formula; space group; system; functional; remark; result
cyclo[C(CH₂CH₃)(O)CHCHCHCH](ads) + O(ads) → cyclo[C(CH₂CH₃)(O)CCHCHCH](ads) + OH(ads) on Ru(10-15); -; -; optB88-vdW//rev-vdW-DF2; the same calculation in rev-vdW-DF2 missed its lab check; energy barrier measured from the isolated adsorbed reactants 1.67 eV
P21/c Hf₀.₂₅Zr₀.₇₅O₂ with 6.25% of the cations replaced by Sc, charge-balanced by O vacancies at 1.56% site concentration; -; relaxed lattice parameters and positions (zero stress), one Zr₂₃Hf₇Sc₂O₆₃ SQS, no configurational averaging; r²SCAN+rVV10; -; "direction-averaged clamped-strain static permittivity 18.8; smallest principal component of the clamped static dielectric tensor 15.7; intermediate principal value of the clamped static dielectric tensor 19.7; largest eigenvalue of the static dielectric tensor at fixed strain 21.1"
sigma-3 [1-10] tilt boundary joining the (552) plane of one bcc W grain to the (112) plane of the other; -; -; r2SCAN; this method missed its lab check; "GBE 2.444 J m⁻²; ΔV/A 0.30 Å"
parallel bilayer of BN midway between Ab Bc and Ab Ca stacking; -; under +1% biaxial strain, stacking listed bottom to top, anions in uppercase; LDA; not checked against measurements; "energy relative to Ab Bc stacking 4.88 meV per unit cell; vertical distance between the nearest atomic planes of adjacent layers 3.272 Å"
Re adatom on free-standing graphene with a 21.8° tilt grain boundary of pentagon-heptagon pairs; -; adsorption geometry, 96-atom sheet under periodic boundary conditions; r²SCAN+rVV10; -; electron work function at the surface on the atom's side 4.12 eV
the reaction SiH2I* → SiH2* + I* on Si-terminated NbSi2(10-12); -; -; rev-vdW-DF2; the saddle has no imaginary mode on a rigid slab; "d(Si–I) at the transition state for the bond being cleaved 3.24 Å; net Bader charge of the adsorbate at the transition state -0.58 e; ZPE correction to Ea,fwd 0.00 eV"
Ir(111) slab with a SiF adsorbate layer; -; 1.03 nm² surface supercell; RPBE//rev-vdW-DF2; -; "average formation energy ΔE_form per adsorbed species at 1.0 adsorbates/nm², with gaseous HF, SiH₄ and H₂ as references -2.77 eV; average formation energy ΔE_form per adsorbed species at 3.9 adsorbates/nm², with gaseous HF, SiH₄ and H₂ as references -2.68 eV; average formation energy ΔE_form per adsorbed species at 5.8 adsorbates/nm², with gaseous HF, SiH₄ and H₂ as references -2.59 eV; average formation energy ΔE_form per adsorbed species at 7.8 adsorbates/nm², with gaseous HF, SiH₄ and H₂ as references -2.41 eV; average formation energy ΔE_form per adsorbed species at 9.7 adsorbates/nm², with gaseous HF, SiH₄ and H₂ as references -2.19 eV; average formation energy ΔE_form per adsorbed species at 10.7 adsorbates/nm², with gaseous HF, SiH₄ and H₂ as references -2.00 eV"
interstitial K atom in a-SiOₓ (x = 1.5); -; +1 charge state, average over supercells; r2SCAN; the glass is a bond-switching model; "total magnetic moment in the initial state of migration 0 Bohr magnetons; nearest-neighbor distance of K in the initial state of migration 2.78 Å; strain energy of the glass in the initial state of migration 0.26 eV"
GeCl₄ adsorbed on hydroxylated α-quartz SiO₂(0001) with 9.7 geminal OH groups per nm²; -; intact molecule, surface coverage 0.70 nm^-2; r²SCAN+rVV10; -; "adsorbate charge state from Bader charge analysis (net charge, electron gain negative) 0.01 e; E_vac(after adsorption) − E_vac(before adsorption) 0.02 eV"
CH3OH adsorbed on Ni(111); -; -; rev-vdW-DF2; this method missed its lab check; "ΔE_ads (negative for stable adsorption) -0.58 eV; formation energy E_f with respect to gaseous CH₄, H₂O and H₂ 0.60 eV"
Br atom loss from gaseous GeOBr to form GeO; -; -; r²SCAN-D4//ωB97X-D3(BJ); not checked against measurements; 0 K bond dissociation energy 1.22 eV
SiI2OCH3 adsorbed on Si-terminated ZrSi2(021) (axes c < a < b); -; -; rev-vdW-DF2; -; "sum of net atomic Bader charges over the adsorbate -0.47 e; adsorption-induced work function change at a coverage of one adsorbate per 0.92 nm² -0.46 eV; upper end of the adsorbate's harmonic vibrational spectrum 3027 cm^-1"
the gas-phase dissociative ionization e⁻ + guan → (CH3)2NCNCH(CH3)2⁺ + NiPr + 2 e⁻; -; parent molecule: the neutral radical of the N,N'-diisopropyl-2-dimethylamidoguanidinato ligand; r²SCAN-D4//ωB97X-D3(BJ); not checked against measurements; minimum energy thermochemically required for the reaction at 0 K 8.65 eV
SiMe3(NMe2) adsorbed on Ge(100)-(2×1), with one Cl on each dimer atom; -; intact molecule, surface coverage 0.78 nm^-2; rev-vdW-DF2//r²SCAN+rVV10; not checked against measurements; binding energy to the surface (negative if bound) -0.50 eV
CH₃C* adlayer on C49-TiSi₂(021) (Si termination, a < c < b); -; 1.36 nm² surface supercell; r²SCAN+rVV10//rev-vdW-DF2; not checked against measurements; "mean energy of formation per adsorbate from CH₄(g) and H₂(g) at 0.7 per nm² 1.54 eV; mean energy of formation per adsorbate from CH₄(g) and H₂(g) at 3.7 per nm² 1.52 eV; mean energy of formation per adsorbate from CH₄(g) and H₂(g) at 5.2 per nm² 1.79 eV; mean energy of formation per adsorbate from CH₄(g) and H₂(g) at 7.4 per nm² 2.08 eV; mean energy of formation per adsorbate from CH₄(g) and H₂(g) at 8.1 per nm² 2.28 eV"
gaseous Pd(OH)2; -; name: dihydroxopalladium; ωB97M-V//ωB97X-D3(BJ); spin-contaminated; "oxygen 2p content of the orbital vacated by vertical electron removal 76 %; palladium 4d content of the orbital vacated by vertical electron removal 22 %; √⟨r²⟩ of the orbital emptied upon vertical ionization 1.3 Å"
O₂ interstitial in amorphous In-Zn oxide with a cation ratio of In:Zn = 1:2; -; site: beside a void, species at charge 0: triplet O₂, metal bonds: In at 2.62 Å for one O, none for the other O; DD-PBE0; "a learned potential made the glass; not checked against measurements, and a related check on crystals missed; one site in one model"; correlation energy U 0.29 eV
zinc-blende InP; F-43m; Ge on P's site, charge -1; HSE06; -; "Ge-In bond length (4 nearest In atoms) 2.56 Å; harmonic germanium–indium stretch constant for the 4 closest indium atoms 7.5 eV/Å²"
gas-phase reaction Rh(acac)(chd) → Rh(acac) + chd; -; acac: acetylacetonato, chd: 1,3-cyclohexadiene; a collision-limit estimate on PBE0-D3(BJ); "not checked against measurements; a ground state's spin is unsure"; "upper limit of log10 k∞ (k∞ in s⁻¹) at 200 °C -14.0; upper limit of log10 k∞ (k∞ in s⁻¹) at 300 °C -8.0; upper limit of log10 k∞ (k∞ in s⁻¹) at 400 °C -3.8"
clean RuAl(110); -; "surface Ru atom (bonded to H, 6 Al and 4 Ru, and to S of the adsorbate; 0.2 Å above the adsorbate-free surface's top heavy atom) beside reacted BuSH (split into C4H9S (on Ru) and H (on Ru)), adsorbed at a surface density of 1.00 × 10¹⁴ per cm²"; r²SCAN on r²SCAN+rVV10 geometries; other products may be lower; "initial-state Bader charge of Ru (no core hole) -1.27 e; final-state partial charge on Ru from Bader analysis, including the charge of the core hole -1.21 e"
α-AlF₃(01-12) carrying one AlF₃ adspecies; -; reaction Al* + 3 F* + 2 Al(CH3)3(g) → 3 AlF(CH3)2(g) at the added Al atom (originally bonded to 5 F), surface unit cell of 1.92 nm²; HSE06-D3(BJ)//r²SCAN+rVV10; r2SCAN+rVV10 missed its lab check on which materials etch; energy change of the overall reaction per etched atom 2.65 eV
reactant complex of the gas-phase reaction HfCpCl3 + Si(OH)(CH3)(OSiH3)2 → Hf(OSi(CH3)(OSiH3)2)CpCl2 + HCl; -; "singlet; second reactant: a molecular model of a silanol beside a methyl; surface modeled: a low-k organosilicate"; PBE0-D3(BJ)//ωB97X-D3(BJ); not checked against measurements; relative enthalpy at 298 K (vs. separated reactants) -58.4 kJ/mol
hexagonal gallium nitride; -; Nᵢ defect, charge +1, spin 1, about Cs symmetry, nucleus: N with 1 N at 1.26 Å and 2 Ga at 1.96 Å, part of the defect and with the most spin, mean of 2 alike; HSE06; -; "nitrogen-14 hyperfine interaction tensor eigenvalue closest to zero 9.29 MHz; intermediate-magnitude principal value of the ¹⁴N hyperfine tensor -10.7 MHz; largest-magnitude principal component of the nitrogen-14 hyperfine interaction 37.8 MHz; part of the ¹⁴N hyperfine constant a_iso due to core-electron spin polarization -22.1 MHz"
the gas-phase dissociative ionization e⁻ + CHF2CF2 → C2HF3 + F⁺ + 2 e⁻; -; parent molecule: 1,1,2,2-tetrafluoroethyl radical; ωB97M-V//ωB97X-D3(BJ); not checked against measurements; minimum energy thermochemically required for the reaction at 0 K 19.96 eV
an O vacancy in amorphous In-Ga oxide (In:Ga = 1:1); -; mean over sites; r2SCAN; "a learned potential made the glass; not checked against measurements"; lowest single-hop barrier, charge +2, vacancy moving 0.70 eV
alumina (Al₂O₃); -; primary knock-on oxygen atom, corundum structure, PKA coordinated by 4 Al, 190-atom supercell at 0 K, recoil direction [-0.77 -0.23 1 0.05], 53° from the direction to a bonded neighbor, impact parameter 0.6 Å with the O atom 2.5 Å ahead; r²SCAN molecular dynamics; not checked against measurements; total formation energy of the relaxed defects left by a recoil of 24.8 eV 11.45 eV
MoOCl(ads) on the mixed Mo–Si termination of tetragonal MoSi₂(110); -; -; detailed balance with unit sticking on r²SCAN+rVV10//rev-vdW-DF2; the same calculation in rev-vdW-DF2 missed its lab check on binding energies; "log10 k_des (s⁻¹) at 200 °C -37.3; log10 k_des (s⁻¹) at 300 °C -27.6; log10 k_des (s⁻¹) at 400 °C -20.7"
zinc-doped Hf₀.₅Zr₀.₅O₂ in the polar Pca2_1 phase, Zn on 6.25% of cation sites with compensating V_O on 3.12% of O sites; -; stress-free, one Hf₁₅Zr₁₅Zn₂O₆₂ SQS, monodomain, 1 = long axis, 3 = polarization direction with fluorite as the nonpolar reference; r²SCAN+rVV10; not checked against measurements; "elastic stiffness C44 74 GPa; elastic stiffness C55 76 GPa; elastic stiffness C66 102 GPa"
decomposition of chemisorbed or physisorbed SiCl₂CH₃ to surface-bound SiClCH₃ and Cl on Co/Si-terminated CoSi(100); -; -; harmonic transition-state theory on rev-vdW-DF2; this method missed its lab check on barriers; "log10 of the forward rate constant in s⁻¹ at 200 °C 11.6; log10 of the forward rate constant in s⁻¹ at 300 °C 11.8; log10 of the forward rate constant in s⁻¹ at 400 °C 12.0; log10 of the reverse rate constant in s⁻¹ at 300 °C, per site at unit coverages 12.2"
a-InGaO (In:Ga = 3:1); -; "Ga atom (bonded to 5 O; to 4 O without the defect; 3.73 Å from the defect) at an O vacancy (charge 0; the missing O was bonded to 3 In and 1 Ga; nearest metals Ga at 1.5 Å, In at 1.8 Å, In at 2.4 Å, In at 3.3 Å and Ga at 3.3 Å)"; r2SCAN; "such values missed their lab check; a learned potential made the glass"; "⁷¹Ga quadrupole coupling constant (C_Q) -21.4 MHz; electric field gradient asymmetry parameter 0.63"
parallel ZrSe₂ (top)/GaSe (bottom) heterobilayer switched from AbbA BcA to AbbA CaB stacking by interlayer sliding; -; stacking order: bottom → top, anions: uppercase, in-plane lattices: strained to match; LDA; not checked against measurements; "a-axis lattice constant 3.708 Å; shift in the vacuum electrostatic potential step, Δ(V_above − V_below) 158.2 mV; switchable out-of-plane polarization P_2D (half the absolute change in dipole per area) 0.700 pC/m; sliding barrier (out of AbbA BcA stacking) 28.83 meV per unit cell; sliding barrier per area (out of AbbA BcA stacking) 2.422 meV/Å²; sliding barrier (out of AbbA CaB stacking) 4.20 meV per unit cell"
an adlayer of Cp on Si-terminated Mo5Si3(110); -; 1.01 nm² cell; r²SCAN+rVV10//rev-vdW-DF2; "not checked against measurements; at best metastable in rev-vdW-DF2"; mean energy of formation per adsorbate from CH₄(g) and H₂(g) at 6.0 per nm² 6.83 eV